Calculated properties

Rh monomer at a close-packed step on Al(100)
functional: r2SCAN+rVV10
remark: this method missed its lab check on metal adatoms; one such structure, met by chance
adsorption energy from the free atom, once it has entered or rearranged the surface: -6.981 eV

2H-AlN, O_N-O_N associate, charge -1, spin 1/2, about C1 symmetry, nucleus: Al with 4 N at 1.87 to 1.90 Å, 3.2 Å from the atom with the most spin
functional: PBEsol on HSE06 geometries
remark: this charge is never the stable one
quadrupole coupling eQVzz/h of ²⁷Al: 2.06 MHz
net spin on the atom (in its Voronoi cell): 0.010 electrons

a-InGaO (In:Ga = 3:1), O atom (bonded to 3 In and 1 Ga; 2.80 Å from the defect) at an O vacancy (charge 0; the missing O was bonded to 3 In and 1 Ga; nearest metals In at 1.5 Å, In at 2.4 Å, Ga at 2.5 Å, In at 2.6 Å and In at 2.8 Å)
functional: LAK on r2SCAN geometries
remark: such values missed their lab check; a learned potential made the glass; it may ionize in a larger cell; includes a lasting rearrangement of the glass; the sign means little, as η is near 1
quadrupole coupling C_Q of ¹⁷O: -2.74 MHz

amorphous In-Ga-Zn-O (In:Ga:Zn = 1:4:1), O atom (neighbours Ga at 1.88 Å (which has 4 O), Zn at 1.95 Å (3 O), In at 2.16 Å (5 O); 2.08 Å from the defect) at an O vacancy holding one H (charge -1; as H on metal; the missing O was bonded to 1 In, 1 Ga and 1 Zn; nearest metals Ga at 1.7 Å, In at 2.0 Å, Zn at 2.2 Å, Ga at 3.2 Å and Ga at 3.7 Å)
functional: DFT (r2SCAN)
remark: not checked against measurements; a learned potential made the glass; metals trap two of the electrons, and in HSE06 such forms are almost never as stable as charge +1; without the cell's charged background, about 0.2 eV higher per unit of positive charge; with the core hole its sign may differ
initial-state O 1s binding-energy shift (relative to its element's mean in the defect-free film): -0.31 eV
initial-state O 1s binding-energy shift (relative to the same atom without the defect): -0.88 eV

Cu in Fm-3m, cubic, freestanding 1.14 nm thick membrane with (110) surface orientation, made, 9 atomic layers thick, top surface covered by an ordered chlorine overlayer at 5.5 atoms nm⁻², T = 300 K, current ∥ [1-10]
functional: RPBE on rescaled r2SCAN geometries
remark: not checked against measurements
ballistic conductance per width: 13.2 G₀/nm
ballistic conductance per cross-sectional area: 0.873 ×10¹⁵ S/m²
ratio to the bulk's ballistic conductance per area: 0.780
ratio to the bulk's conductivity (at the same constant relaxation time): 0.581
ratio to the clean film's ballistic conductance (along the same crystal direction): 0.763

monoclinic Ga2O3, C_O-S_O associate, lowest formation energy configuration for each q
functional: DD-r2SCAN
remark: not checked against measurements
lowest principal value of the elastic dipole (positive if it expands the crystal) (charge 0): 9.0 eV
middle principal value of the elastic dipole (positive if it expands the crystal) (charge 0): 21.3 eV
highest principal value of the elastic dipole (positive if it expands the crystal) (charge 0): 25.6 eV

vitreous Ta3N5, reaction Ta-N + CH3OH → Ta-OCH3 + H-N of one molecule with one Ta-N bond, for the bond that gave the lowest TS in the search
functional: r2SCAN on r2SCAN+rVV10 geometries
remark: barely checked against measurements; a learned potential made the glass; probably about 0.2 eV too low, to judge by coupled cluster on molecules; the search is unsure in glasses with a metal; the molecule may have easier ways to react; the attacked bond doesn't fully break; includes the molecule's move from another atom, where it may react more easily
activation barrier (from the molecule's lowest state beside the bond): 0.52 eV

reactant complex of the gas-phase ligand exchange MgCp2 + AlCl3 → MgCpCl + AlCpCl2, multiplicity: singlet
functional: ωB97X-D3(BJ)
Mg-C distance (bond that the reaction breaks): 2.34 Å
Mg-C Mayer bond order (bond that the reaction breaks): 1.15
Al-Cl distance (bond that the reaction breaks): 2.10 Å
Al-Cl Mayer bond order (bond that the reaction breaks): 1.16
Mg-Cl distance (bond that the reaction forms): 5.25 Å
Mg-Cl Mayer bond order (bond that the reaction forms): 0.00